Simulation summary

Q: What does r2SCAN with semicore states give for an O atom (bonded to 3 Ga at 1.86 to 1.93 Å) in amorphous InGaZnO4 cooled from the melt at 270 K/ps (pristine, quenched model 5) (remark: such values missed their lab check; a learned potential made the glass)?
A: The ¹⁷O QCC (C_Q) is 6.44 MHz.

Q: What does HSE06 ΔSCF on r2SCAN+rVV10 geometries give for an O atom (in C3H6O; bonded to C, and to Si of the surface; accepting an H bond from O) of reacted acetone (inserted into a surface Si-O bond) on amorphous SiO2 with 4.1 OH per nm² (coverage 0.69 per nm²) (remark: its lab check passed, but had no case like this; one small patch, and a learned potential made the glass; the surface is metastable, as it has a lower form; other products may be lower)?
A: The EB(O 1s) (adsorbate-free surface E_vac = 0, calibrated to one experimental line) is 538.42 eV and the XPS chemical shift of O 1s from the substrate component is 0.25 eV.